Simulation summary

Calculations on LaScGe₂O₇ (C2, monoclinic) with r²SCAN (remark: signs depend on the cell's orientation) yield an electrooptic constant r32 of -1.40 pm/V, an electrooptic constant r43 of -1.09 pm/V, an electrooptic constant r61 of 0.75 pm/V, an electrooptic constant r52 of 0.70 pm/V, an electrooptic constant r12 of -0.63 pm/V and an electrooptic constant r41 of 0.59 pm/V.

With r2SCAN with spin–orbit coupling, we obtain for hole carriers in In₃HfF₇ (Cm, monoclinic) a thermopower at 300 K for a doping level of 1e+18 cm⁻³ of 652 uV/K, a thermopower at 300 K for a doping level of 1e+19 cm⁻³ of 454 uV/K, a thermopower at 300 K for a doping level of 1e+20 cm⁻³ of 257 uV/K and a thermopower at 300 K for a doping level of 1e+21 cm⁻³ of 75 uV/K.